Task: estimate the r²SCAN+rVV10 result for the reaction Si-CH3 + H2O → Si-OH + CH4 of one molecule with one Si-CH3 bond in OSG (SiCOH) with one methyl group per three Si atoms (modeled as Si30C10O55H30) (after reaction at one Si–C bond (1.83 Å) chosen for its low-lying transition state, where the attacked Si had 3 O and 1 C neighbors and the leaving C had 3 H and 1 Si, at 110°, 111° and 112° to the bond) (remark: the glass is a bond-switching model).
Answer: distance from the attacked Si to the molecule's O 1.61 Å

Q: What does r²SCAN+rVV10 give for the reaction Si-H + H2O → Si-OH + H2 of one molecule with one Si-H bond in hydrogenated amorphous silicon carbide (SiC:H) with 42% H (modelled as Si40C44H60) (at one 1.49 Å bond picked for a low transition state, with the attacked Si bonded to H at 1.49, C at 1.86, C at 1.90 and C at 1.92 Å, and the leaving H to 1 Si, in the product) (remark: the glass is a bond-switching model)?
A: The distance from the attacked Si to the molecule's O is 1.65 Å.

Q: What does r²SCAN+rVV10 give for the reaction Si-H + H2O → Si-OH + H2 of one molecule with one Si-H bond in a-SiCN:H (21 at.% H, Si46N32C26H28) (at one 1.46 Å bond picked as typical, with the attacked Si bonded to 1 H and 3 N, and the leaving H to 1 Si, in the product) (remark: the glass is a bond-switching model)?
A: The distance from the attacked Si to the molecule's O is 1.62 Å.